La2Pd4GaAs3 (P-4m2), neutral As-on-Pd antisite (site 2 of 3), 30-atom cell, from the pure elements by r²SCAN → formation enthalpy 1.72 eV
Sn2S3Te (P3m1, No. 156), neutral S monovacancy (site 4 of 6), 48-atom simulation cell, with respect to the elemental phases by rev-vdW-DF2 (remark: doubtful: it includes the strain energy of another functional's geometry) → formation enthalpy 1.47 eV